the gas-phase ligand exchange Pt(acac)2 + AlI3 → Pt(acac)I + Al(acac)I2, acac: acetylacetonate | ωB97X-D3(BJ) | d(Pt–I) of the new bond in the first product 2.49 Å | Pt-I Mayer BO (bond formed, product 1) 1.05 | Hirshfeld partial charge on the Pt atom of the first product 0.19 e | Al–O internuclear separation for the new bond in the second-listed product 1.80 Å | Mayer bond index for the Al-O bond formed in the second product 1.59 | Hirshfeld charge of the aluminum atom in the second product 0.38 e